{"compound": "SnSi3", "space_group": "Pmma", "method": "revPBE", "density of states within about 0.2 eV of the Fermi energy [states/eV per atom]": 0.138}
{"compound": "zinc-blende GaAs", "space_group": "F-43m", "experiment": "band gap = 1.43 eV (zincblende)", "method": "HSE06@PBE", "computed band-gap energy [eV]": 1.23}
{"compound": "CdI2-type PtSe2", "method": "LDA", "density of states within about 0.4 eV of the Fermi energy [states/eV per atom]": 0.273}
{"compound": "Sn3SiGe4", "space_group": "P-43m", "method": "r²SCAN", "speed of sound (shear waves, polycrystal) [km/s]": 2.781, "Θ_D (elastic) [K]": 306.7}
{"compound": "body-centered tetragonal ZnO", "system": "+3% biaxial strain in the (001) plane", "experiment": "unstrained ZnO (P63mc): band gap = 3.2 eV (300 K)", "method": "HSE06+D4", "computed largest spacing between adjacent energy levels near the Fermi level [eV]": 2.363, "computed ε(lowest unoccupied) − ε(highest occupied) [eV]": 2.363}
{"compound": "Ti2GeO6", "space_group": "C2", "method": "GGA-PBEsol", "remark": "doubtful: the cell and its end members may not have kept one structure", "alloy formation enthalpy from the P3221 parent compounds TiO2 and GeO2 [meV/atom]": 1.223}
{"compound": "rhombohedral Sb2Te3", "system": "Bi on the Te site (3-fold site), substituted fraction x = 1/21", "method": "rev-vdW-DF2", "ΔE_sub [eV]": 0.44}
{"compound": "Cs5ClBr4", "space_group": "I4/m", "system": "(100) facet, t_film = 11.3 Å", "method": "GGA-PBE", "remark": "doubtful: it includes the strain energy of another functional's geometry", "surface energy [J/m²]": 0.14}